Simulation summary

| compound | functional | result |
|---|---|---|
| double perovskite Ba$_2$ScSbO$_6$ | r²SCAN | optical dielectric constant 4.20; min. optical phonon freq. (Γ point) 120 cm⁻¹; wavenumber of the highest vibrational mode at the Brillouin zone center with TO–LO splitting 748 cm⁻¹ |
| cubic K$_2$SiF$_6$ | r²SCAN | optical dielectric constant 1.89 |